formula & case & functional & remark & ΔE_bulk of the parent phase relative to the m-phase (P21/c) [meV per cation] \\
\hline
slab model of the tetragonal HfO2 (110) surface (P42/nmc, free-standing, 5 cation layers) & orientation given in the axes of a 3.6 × 3.6 × 5.2 Å cell, both faces clean, constrained to its original symmetry & LDA on r2SCAN+rVV10 geometries & not checked against measurements & 114.6 \\
isolated slab with 6 metal-atom layers built from bulk ferroelectric Pca21 ZrO2 in the (001) orientation & bulk polarization along c, both surfaces with 1 HF adsorbed apiece per 27 Å² cell, surface polarity assigned as cleaved & PBEsol on r2SCAN+rVV10 geometries & not checked against measurements & 52.3 \\